LiCr5S8 (space group Cm, #8) was studied in r²SCAN shifted to the HSE06 gap, where its theoretical offset of the absorption onset above the band gap equals 0.17 eV, its energy at which direct absorption first reaches 10 per micrometre equals 2.53 eV, its α at 589 nm (direct transitions only) equals 0.00 per μm and its photovoltaic efficiency limit of a 0.5 μm film from direct optical transitions equals 15.7 %. Within r2SCAN, GaSb2O6 (space group P42/mnm) is found to have a ρλ along the worst axis of 30.4 ×10⁻¹⁶ Ω m². Ba2BeNpS5 (space group Cmc21) was studied in r²SCAN+rVV10, where its CBM effective mass equals 8.80 mₑ. Within r²SCAN+rVV10, IrInH6 (space group C2, #5) is found to have a theoretical smallest direct gap including spin–orbit coupling (SOC) of 3.69 eV. Within HSE06, Sr2SF2 (space group P-3m1, #164) is found to have a theoretical smallest direct band-gap energy Eg,dir of 4.65 eV and a theoretical SOC-corrected band gap of 4.59 eV. Within r2SCAN, Mo6Ni3IrN2 (space group P21, #4) is found to have a first-neighbor distance r(Mo–N) of 2.07 Å, a nearest-neighbour spacing d(Ni–Ni) of 2.44 Å and a first-neighbor distance r(Ni–Ir) of 2.52 Å. Within r2SCAN, LaPtSnH2 (space group P63/mmc) is found to have a first-neighbor distance r(Pt–H) of 1.70 Å, a first-neighbor distance r(Sn–H) of 2.63 Å and a first-neighbor distance r(La–H) of 2.71 Å. PbIBr (space group P3m1) was studied in r²SCAN+rVV10 shifted to the HSE06 gap, where its zero-frequency electronic refractive index equals 2.34, its ε∞ equals 5.47, its real refractive index (589 nm) equals 2.49, its Δn(λ → ∞) equals 0.070, its Δn at 589 nm equals 0.088 and its Abbe value equals 12. Rb3Na4Au4 (space group Immm, #71) was studied in r2SCAN, where its average partial charge on rubidium by Bader partitioning equals 0.70 e, its average partial charge on sodium by Bader partitioning equals 0.74 e and its average partial charge on gold by Bader partitioning equals -1.27 e. Ru4AlGe3 (space group P4/mmm, #123) was studied in r2SCAN, where its first-neighbor distance r(Ru–Ge) equals 2.54 Å and its first-neighbor distance r(Ru–Al) equals 2.62 Å. La2CuZnAs2O2 (space group P-4m2) was studied in r2SCAN (remark: metallic, and in good metals electrons carry most of the heat), where its bulk-to-shear modulus ratio equals 1.95, its longitudinal sound velocity equals 4.44 km s⁻¹, its vt equals 2.45 km s⁻¹, its average sound velocity equals 2.73 km s⁻¹, its Debye temp. equals 307 K and its amorphous limit of the lattice thermal conductivity equals 0.74 W m⁻¹ K⁻¹. Ta2MnB2 (space group P4/mbm, #127) was studied in r2SCAN, where its ρλ along the worst axis equals 23.0 ×10⁻¹⁶ Ω m².